Simulation summary

Ag4TiV2 (No. 107)
functional: r2SCAN
remark: doubtful: the cell and its end members may not have kept one structure
energy of mixing from Ti3Ag4 and V3Ag4 in the I4/mmm structure: 36.50 meV/atom